DFT results

1. AsGa2P (space group Pm, monoclinic), biaxially strained by -1.2% in the (010) plane: LDA reciprocal of the direction-averaged inverse hole effective mass 0.160 m_0, strain-induced change in total energy 3.553 meV per atom, direction-averaged in-plane stress σ_ip (positive for tension) -2.193 GPa
2. BrClCs2I4Sn (space group I4mm, tetragonal): GGA-PBE (remark: doubtful) reciprocal of the direction-averaged inverse hole effective mass 0.844 m_0
3. Al2MnTe4 (space group I-42m, tetragonal), sheared by +3.6% between the [001] and [100] axes: GGA-PBEsol reciprocal of the direction-averaged inverse hole effective mass 0.707 m_0, largest on-site spin moment 4.120 μB
4. Hf4O7S (space group P1, triclinic), ε_[010] = +1%, uniaxial: LDA reciprocal of the direction-averaged inverse hole effective mass 1.536 m_0, strain-induced change in total energy 0.592 meV per atom, uniaxial tensile stress (negative in compression) 1.843 GPa
5. Tl2CO3 (thallous carbonate) (space group P63/mcm, hexagonal): GGA-PBEsol reciprocal of the direction-averaged inverse hole effective mass 0.359 m_0
6. BaO6SrZr2 (space group Fm-3m, cubic): GGA-PBEsol (remark: doubtful) reciprocal of the direction-averaged inverse hole effective mass 1.224 m_0
7. InAlO3 (space group Cm), -1.5% uniaxial strain along [001]: r²SCAN (remark: doubtful) reciprocal of the direction-averaged inverse hole effective mass 3.420 m_0
8. NaCuS (space group P4/nmm), +2% biaxial strain in the (001) plane: r²SCAN reciprocal of the direction-averaged inverse hole effective mass 0.550 m_0, strain-induced change in total energy 3.684 meV per atom, direction-averaged in-plane stress σ_ip (positive for tension) 1.779 GPa
9. Na2BiSbO6 (space group R3): GGA-PBE (remark: doubtful) reciprocal of the direction-averaged inverse hole effective mass 6.441 m_0
10. BaO6SnTi2 (space group P4/mmm, tetragonal): LDA (remark: doubtful) reciprocal of the direction-averaged inverse hole effective mass 0.826 m_0
11. SnGeC2 (space group Cm), -0.5% biaxial strain in the (001) plane: TASK reciprocal of the direction-averaged inverse hole effective mass 0.351 m_0
12. Br2CuF2Sb (space group Pmn21, orthorhombic): PBE+D3(BJ) (remark: doubtful) reciprocal of the direction-averaged inverse hole effective mass 2.081 m_0
13. Hf2S6Ti (space group C2/m, monoclinic): PBE+D3(BJ) reciprocal of the direction-averaged inverse hole effective mass 0.546 m_0
14. Cd2SSe (space group Pm, monoclinic), uniaxially strained by -1.5% along [100], zero transverse strain: GGA-PBEsol reciprocal of the direction-averaged inverse hole effective mass 0.237 m_0, strain-induced change in total energy 1.832 meV per atom, uniaxial tensile stress (negative in compression) -1.194 GPa
15. STe3Zn4 (space group Cm, monoclinic): AM05 reciprocal of the direction-averaged inverse hole effective mass 0.235 m_0
16. GeSnTe2, 2D slab, +4% in-plane biaxial strain: GGA-PBEsol reciprocal of the direction-averaged inverse hole effective mass 0.249 m_0, strain-induced change in total energy 24.47 meV per atom, avg. in-plane σ_2D (tension > 0) 1.865 N/m